## amorphous InGaZnO4 (cooled at 3 K/ps), O atom (neighbours Zn at 1.90 Å (which has 5 O), Zn at 2.00 Å (4 O), In at 2.13 Å (5 O); 2.42 Å from the defect) at an O vacancy holding one H (charge -1; as H on metal; the missing O was bonded to 2 Ga and 1 Zn; nearest metals Zn at 1.4 Å, Ga at 1.4 Å, Ga at 2.0 Å, Zn at 3.4 Å and Zn at 3.7 Å)
HSE06 on r2SCAN geometries results
remark: such values missed their lab check; a learned potential made the glass; it may ionize in a larger cell; metals trap two of the electrons, and in HSE06 such forms are almost never as stable as charge +1
nuclear quadrupole coupling constant C_Q of ¹⁷O: -2.55 MHz
EFG asymmetry parameter η: 0.24